How well do first-principles methods describe hexagonal Ni3N?

Lattice constant a: calculated: DFT-PBEsol 4.549 Å; DFT-PBE 4.612 Å; DFT-r2SCAN 4.573 Å | expt.: 4.622 Å
Lattice constant c: calculated: DFT-PBEsol 4.241 Å; DFT-PBE 4.299 Å; DFT-r2SCAN 4.24 Å | expt.: 4.31 Å